Calculated properties

At the r2SCAN+U shifted to the HSE06 gap level, MnP₃O₉ (Cc, no. 9) shows a refractive index at 589 nm in a direction 58° from the a axis of 1.65, a refractive index along the b axis at 589 nm of 1.65 and a 589 nm refractive index for polarization 23° off the c-axis of 1.78.
At the r2SCAN shifted to the HSE06 gap level, NaNpTiO₆ (P3̄1c, no. 163) shows an ordinary refractive index at 589 nm of 2.38 and a c-axis refractive index at 589 nm of 2.00.
At the DFT-r2SCAN level, MnPd₃Pt₂ (Cmmm, no. 65) shows a ΔEf of -0.31 eV atom⁻¹.
According to DFT-r2SCAN, HfVSi (P4/nmm, no. 129) has an absolute value of the nuclear quadrupole coupling constant of vanadium of 0.364 MHz, a highest V NQR frequency of 0.078 MHz, an EFG Vzz (Si) of -0.48 ×10²¹ V/m² and a (Vxx − Vyy)/Vzz at the Si site of 0.00.
At the r2SCAN+rVV10 level, C₁₇H₂₀N₂ (P2₁, no. 4) shows a conduction-band effective mass along b of 12 mₑ and an electron mass 12° off the ab-plane normal of 17 mₑ.
According to DFT-r2SCAN, HfTiRuRh (F4̄3m, no. 216) has a 5d-projected electron count per Hf site in the occupied bands of 2.9, a Hf 5d-band center vs. EF (occupied states) of -3.49 eV, a 3d-projected electron count per Ti site in the occupied bands of 2.7, a Ti 3d-band center vs. EF (occupied states) of -2.79 eV, a 4d-projected electron count per Ru site in the occupied bands of 7.4 and a Ru 4d-band center vs. EF (occupied states) of -3.13 eV.
According to DFT-r2SCAN, AcN₂ (C2/c, no. 15) has a DOS(EF) (with SOC) of 0.55 per eV per atom.
According to r2SCAN+rVV10, Tl₃PbIn₃Br₈ (R3̄m, no. 166) has an average partial charge on thallium by Bader partitioning of 0.67 e, an average partial charge on lead by Bader partitioning of 1.20 e, an average partial charge on indium by Bader partitioning of 0.73 e and an average partial charge on bromine by Bader partitioning of -0.67 e.
At the DFT-r2SCAN level, Ca₂Pt₃Al₉ (Cmcm, no. 63) shows a 5d-projected electron count per Pt site in the occupied bands of 9.0, a Pt 5d-band center vs. EF (occupied states) of -4.60 eV, a 3p-projected electron count per Al site in the occupied bands of 2.3 and an Al 3p-band center vs. EF (occupied states) of -3.74 eV.
According to r2SCAN+U shifted to the HSE06 gap, elpasolite Rb₂NaCrF₆ has a refractive index in the long-wavelength limit of 1.48, a high-frequency relative permittivity of 2.18, a refractive index at 589 nm of 1.48, an Abbe value of 87, an energy at which direct absorption first reaches 1 per micrometre of 8.43 eV and a calculated onset–gap separation (E_onset − E_gap) of 2.59 eV.
According to r2SCAN+rVV10, CoPdSe4 (P2/m) has an elastic constant C44 of 42.0 GPa, an elastic constant C55 of 14.4 GPa, an elastic constant C66 of 27.1 GPa, an elastic constant C15 of 3.7 GPa, an elastic constant C25 of -3.5 GPa and an elastic constant C35 of 24.0 GPa.
At the r2SCAN shifted to the HSE06 gap level, Na₄ZrMo₄O₁₆ (I4₁/a, no. 88) shows a refractive index in the long-wavelength limit of 1.94, a high-frequency relative permittivity of 3.78, a refractive index at 589 nm of 1.99, a double refraction at long wavelengths of 0.014, a birefringence Δn at 589 nm of 0.015 and an Abbe value of 28.